Simulation summary

[vdW-DF2] hexagonal Hf2Si (P-62m, hexagonal): calculated VBM–CBM gap = 0.0 eV
[HISS] chalcopyrite CuGaTe2 (I-42d): calculated maximum gap around the Fermi energy = 1.823 eV, calculated HOMO-LUMO energy gap ΔEHL = 1.823 eV; vs experiment: band gap 1.24 eV (chalcopyrite, direct)
[LDA] cubic MoKCs2Br6 (Fm-3m, cubic): directionally averaged hole effective mass (harmonic mean) = 2.598 mₑ, largest atomic spin magnetic moment = 2.345 Bohr magnetons
[PBEsol] cubic PdCs2H6 (Fm-3m, cubic): B0 = 14 GPa